Simulation summary

crystal; symmetry; method; cell volume per atom [Å3/atom]
rhombohedral TlCdO2Cl; R-3m; rev-vdW-DF2; 19